Simulation summary

O2RbSb in #15 by DFT (PBEsol) -> ΔHf -1.53 eV/atom
BeHfO3 in #167 by DFT (PBE) -> ΔHf -3.06 eV/atom
CdF6Fr2Ni in #225 by r2SCAN+U -> max. atomic moment 1.77 μB, volume magnetization μ0M 0.00 T, energy of the lowest non-ferromagnetic order relative to the ferromagnetic state -2 meV per magnetic atom
Ba2EuAsO6 in Fm-3m by r2SCAN meta-GGA -> ΔHf -2.64 eV/atom
RhSbZr in #216 by r2SCAN meta-GGA -> volume 20.8 Å3/atom
AgAlAsCl7 in #186 by HISS -> calculated HISS band gap 4.66 eV, calculated HISS minimum direct gap minus fundamental gap 0.00 eV
FeNaO4Y2 in #164 by r2SCAN+U -> volume 14.7 Å3/atom
Cl6MnTl2V in #148 by r2SCAN+U -> volume 25.0 Å3/atom
GdCu4Al in Cmmm by r2SCAN meta-GGA -> volume 15.2 Å3/atom
Bi2AlO2F5 in C2/m by r2SCAN meta-GGA -> ΔHf -2.66 eV/atom
La2O6U in #164 by r2SCAN meta-GGA -> ΔHf -3.68 eV/atom
MnNi2Zn in Fm-3m by r2SCAN meta-GGA -> density 8.30 g/cm³, cohesion energy 3.78 eV/atom, density of states at the Fermi energy 0.253 per eV per atom